We ran PBEsol on a neutral Al vacancy (site 1 of 4) in Ag3Al5 (space group Amm2) (32-atom cell, Al-rich) and found that its formation energy is 0.60 eV.

When Va_C⁰ in C₃GeSi₄ (space group P4̄3m) (64-atom supercell, referenced to the pure elements) is calculated with PET-MAD-S 1.6 (machine-learned potential), the formation energy is 0.34 eV.

When Wᵢ⁰ in C₂SiW (space group P6₃mc) (32-atom supercell, referenced to the pure elements) is calculated with PBE, the formation energy is 4.75 eV.

We ran PET-OMat-S (machine-learned potential) on Nᵢ⁰ in InN₄Sc₂Y (space group I4̄m2) (32-atom supercell, referenced to the pure elements) and found that its formation energy is 2.46 eV.